* bixbyite yttrium sesquioxide, substitutional Si impurity at the Y site (SiY), most stable configuration of each charge state: DFT-HSE06 (remark: the supercell may bias an open shell's anisotropy; not checked against measurements) biaxial strain coefficient of the defect formation energy ((001) plane, tensile positive), lowest value over all orientations, charge state +2, Fermi energy at the valence-band edge 50 meV/%, (dE_f/dε_∥)_max over orientations, (001) biaxial strain, tension positive, q = +2, EF = E_VBM 119 meV/%, strain sensitivity of the defect formation energy under [110] uniaxial tensile stress, signed minimum over orientations (q = +2, Fermi level at VBM) 15 meV/%, maximum strain derivative of the defect formation energy over orientations, uniaxial tension along [110], charge state +2, Fermi level at the VBM 74 meV/%
* β-gallium sesquioxide (space group C2/m), substitutional As impurity at the Ga site (AsGa), 1×10²⁰ defects per cm³ on octahedral gallium sites, each of charge +2, ignoring scattering by free electrons and holes: r²SCAN + T-matrix and Boltzmann transport (remark: this method missed its lab check on dopants that give free carriers; the longest shear waves are probably too slow) mean phonon-defect scattering rate τ⁻¹ at 1 THz from the mass perturbation VM alone 0.00045 ns⁻¹
* a-InGaZnO₄ at a low density of 5.24 g/cm³, O atom (bonded to 1 In and 2 Ga; 2.95 Å from the defect) at an O vacancy holding one H (charge +1; as H on metal; the missing O was bonded to 1 In, 1 Ga and 1 Zn; nearest metals Ga at 1.6 Å, Zn at 2.1 Å, In at 2.5 Å, Zn at 3.0 Å and In at 3.6 Å): LAK on r²SCAN geometries (remark: such values missed their lab check; a learned potential made the glass) ¹⁷O quadrupolar coupling constant C_Q 5.62 MHz
* amorphous 2:1:1 indium-gallium-zinc oxide, O atom (bonded to 3 In and 1 Zn; 3.80 Å from the defect) at interstitial H (charge -1; as a hydroxyl; nearest metals Ga at 2.4 Å, In at 2.5 Å, In at 2.6 Å, Zn at 2.7 Å and In at 3.0 Å): LAK on r²SCAN geometries (remark: such values missed their lab check; a learned potential made the glass; it may ionize in a larger cell; metals trap two of the electrons, and in HSE06 such forms are almost never as stable as charge +1) ¹⁷O quadrupolar coupling constant C_Q -2.76 MHz
* aqueous reaction in which water, with help from H₃PO₄, splits the Si-N bond of SiH(NH₂)₂-NHSiH₃ (a molecular model of polysilazane or H-rich nitride), associative pathway, 3 additional explicit waters, etchant concentration 1 mol/L: ωB97M-V/SMD//B3LYP-D4 (remark: this method missed its lab check; no saddle was found, so a constrained structure stands in for it) Gibbs energy of the eighth transition state relative to the separated reactants (Si-N breaks, 25 °C) -24.8 kJ/mol
* carborundum (space group P6₃mc), (0001) 1SSF(3,1), 4H crystal, layers counted towards the silicon face in Zhdanov notation, 3% elongation along the plane normal, stress kept at that value and its work included in the energy: LDA on r²SCAN geometries (remark: not checked against measurements) fault energy per unit area 15.6 mJ/m²
* chlorine-doped 2H-WS₂ (P63/mmc) at a doping level of 3.7×10²⁰ atoms/cm³ (1% S-site substitution), ordered uncharged dopants in a bulk layered crystal, r2SCAN+rVV10-optimized lattice of the undoped material, spin-orbit effects ignored: TASK on r²SCAN+rVV10 geometries (remark: not checked against measurements; its carriers are neither clearly free nor bound; the conduction band edge is ill-defined) lowest majority-spin CBM sublevel shift (doped minus undoped) -0.135 eV, spectral weight of the lowest sublevel of the split conduction band edge (majority spin) 48 %, doping-induced shift of the second-lowest majority-spin CBM sublevel 0.030 eV, spectral weight of the second-lowest level into which the conduction band edge splits (majority spin) 44 %
* free pair of neutral oxygen and phosphorus atoms, lowest electronic state found, interaction energy divided by the bare nuclear Coulomb repulsion: scalar-relativistic r²SCAN (remark: not checked against measurements) interatomic screening function at 0.8 Å separation 0.0316, interatomic screening function at 0.9 Å separation 0.0179, interatomic screening function at 1 Å separation 0.00858, interatomic screening function at 1.1 Å separation 0.00249, interatomic screening function at 1.2 Å separation -0.00135, interatomic screening function at 1.3 Å separation -0.00363
* gas-phase reaction WO(OMe)4 → WO(OMe)3 + OMe: r²SCAN-D4//PBE0-D3(BJ) (remark: not checked against measurements) enthalpy of bond dissociation at 298 K 367.3 kJ/mol
* gas-phase dissociation Ru(acac)2(CO)2 → Ru(acac)(CO)2 + acac, acac: acetylacetonato: B2GP-PLYP-D3(BJ)//ωB97X-D3(BJ) (remark: not checked against measurements) BDE at 0 K 3.24 eV
* atomic C adsorbed on Al-terminated θ-CuAl2(001): r²SCAN+rVV10//rev-vdW-DF2 (remark: the same calculation in rev-vdW-DF2 missed its lab check) formation energy ΔEf with respect to gaseous CH₄ and H₂ 2.20 eV
* slab model of the monoclinic HfO₂ (1̄01) surface (P21/c, free-standing, 8 cation layers), bare surfaces: r²SCAN+rVV10 (remark: not checked against measurements) average metal–oxygen bond distance for surface O bonded to 2 cations 2.01 Å, mean Bader charge qB of μ_2-O at the surface -1.27 e, average metal–oxygen bond distance for surface O bonded to 3 cations 2.11 Å, mean Bader charge qB of μ_3-O at the surface -1.30 e